Calculated properties

| Compound | Space group | System | Functional | Remark | Result |
|---|---|---|---|---|---|
| orthorhombic sodium lanthanum gallium sulfide NaLaGa₄S₈ | Fddd, no. 70 | Si substitutional on Ga (Si_Ga), Wyck. 32h, x/a = 0.12, y/b = 0.26, z/c = 0.75 | r²SCAN with HSE06 band edges | further charges may be stable | no. of unpaired electrons for defect charge +1 0.00; no. of unpaired electrons for defect charge 0 1 |
| triclinic MgGe₂O₅ | P1̄, no. 2 | interstitial Ge (Geᵢ) | r²SCAN with HSE06 band edges | - | no. of unpaired electrons for defect charge +4 0.00; no. of unpaired electrons for defect charge +3 1; no. of unpaired electrons for defect charge +2 0.00; no. of unpaired electrons for defect charge 0 0.00 |
| Sr2NdTaO6 | P21/c | O vacancy, site 4e at 0.18 0.04 0.27 | r²SCAN with HSE06 band edges | further charges may be stable | no. of unpaired electrons for defect charge +2 0.00; no. of unpaired electrons for defect charge +1 1; no. of unpaired electrons for defect charge 0 0.00 |
| orthorhombic barium magnesium oxide BaMgO₂ | Cmcm, no. 63 | interstitial Mg (Mgᵢ) | r²SCAN with HSE06 band edges | further charges may be stable | no. of unpaired electrons for defect charge +2 0.00; no. of unpaired electrons for defect charge +1 1; no. of unpaired electrons for defect charge 0 0.00 |
| GaAl3Sb4 | P-43m | interstitial Sb | r²SCAN+rVV10 with HSE06 band edges | - | no. of unpaired electrons for defect charge +1 0.00; no. of unpaired electrons for defect charge 0 1; no. of unpaired electrons for defect charge -1 0.00 |
| BaGe4O9 | P321 | C on O's site, site 6g at 0.25 0.51 0.33 | r²SCAN with HSE06 band edges | further charges may be stable; The perfect crystal gains by a distortion that a defect or a carrier set off in another calculation, so it is probably unstable at 0 K, and these numbers are for the undistorted form | no. of unpaired electrons for defect charge +4 0.00; no. of unpaired electrons for defect charge +2 0.00; no. of unpaired electrons for defect charge 0 0.00; no. of unpaired electrons for defect charge -1 1; no. of unpaired electrons for defect charge -2 0.00 |
| monoclinic YBS₃O₁₂ | C2/c, no. 15 | N substitutional on O (N_O), site (0.03, 0.25, 0.88), multiplicity 8, Wyckoff letter f | r²SCAN with HSE06 band edges | - | no. of unpaired electrons for defect charge +2 1; no. of unpaired electrons for defect charge +1 0.00; no. of unpaired electrons for defect charge 0 1; no. of unpaired electrons for defect charge -1 0.00 |
| monoclinic hafnium titanium sulfide Hf₂TiS₆ | C2/m, no. 12 | Nb substitutional on Ti (Nb_Ti) | r²SCAN+rVV10 with HSE06 band edges | - | no. of unpaired electrons for defect charge +1 0.00; no. of unpaired electrons for defect charge 0 1 |